| compound | symmetry | functional | formation enthalpy [eV atom⁻¹] |
|---|---|---|---|
| Mg5AgIn4 | P4/mmm | r2SCAN | -0.14 |
| Br2F2GeTl2 | I4/mmm, tetragonal | r2SCAN | -1.39 |
| kotoite-type magnesium orthoborate | - | r2SCAN | -2.88 |
| Al2Fe3Si4 | Cmcm, orthorhombic | r2SCAN | -0.25 |
| Zr6FeAl2H10 | P-62c | r2SCAN | -0.47 |
| Ag2InAl | C2/m | r2SCAN | 0.03 |
| CrAu14Zn | Amm2 | r2SCAN | -0.03 |
| Ag3AuF8 | C222, orthorhombic | r2SCAN | -1.19 |
| Cu3Zn3(AsO4)4 | P21/c | r2SCAN | -1.29 |
| CuIrNi4 | C2/m, monoclinic | r2SCAN | 0.03 |
| LaGdHf2O7 | Imma | r2SCAN | -3.82 |
| Ga2Pt2Y | P4/nmm, tetragonal | r2SCAN | -1.05 |
| F8H2LiPd | P-1, triclinic | r2SCAN+rVV10 | -1.71 |
| Na3Rh2US6 | C2/m | r2SCAN | -1.21 |
| I6Na2Zr | R-3, rhombohedral | r2SCAN+rVV10 | -1.25 |
| Au8In3Sr3 | C2/m, monoclinic | r2SCAN | -0.63 |
| ordered Ba0.5Sr0.5PbI4 | P2/m, monoclinic | r2SCAN+rVV10 | -1.31 |
| BaGa2GeS6 | C2/c | r2SCAN+rVV10 | -1.03 |
| BaMg5Si2 | Immm, orthorhombic | r2SCAN | -0.24 |
| CuZnRuO4 | Imma | r2SCAN+U | -1.23 |
| W2Fe3Pt4 | C2/m | r2SCAN | -0.19 |
| YAgS2 | R-3m | r2SCAN+rVV10 | -1.49 |
| ordered LiMg0.25Cd0.75 | P-4m2, tetragonal | r2SCAN | -0.22 |
| C15 HfW2 | Fd-3m, cubic | r2SCAN | -0.17 |
| O3Pt2Rb | R-3m, rhombohedral | r2SCAN | -0.85 |
| RbKCd2P2 | P-3m1 | r2SCAN+rVV10 | -0.46 |
| CaLa2Mg | Immm, orthorhombic | r2SCAN | -0.02 |
| BiCrS2 | P2/c, monoclinic | r2SCAN | -0.76 |
| O6Pb2SbY | C2/c, monoclinic | r2SCAN | -2.07 |
| Cr4PdRh | F-43m, cubic | r2SCAN | 0.23 |
| Br6KScSn | P-31c, trigonal | r2SCAN+rVV10 | -1.57 |
| AlFe8Sc3 | R3m, rhombohedral | r2SCAN | -0.15 |